aqueous species Cu(C4H4O5)(H2O)3⁻, roughly seesaw, singlet, ligand bound by 1 carboxyl O, protonated at alcohol O; ligand, in any protonation state: L-malate by B3LYP-D4/C-PCM with no outer waters -> distance from the Cu center to the coordinated carboxyl oxygen 1.968 angstrom, minimum Cu–O(H2O) bond distance 2.018 angstrom, longest Cu–OH2 bond length 2.458 angstrom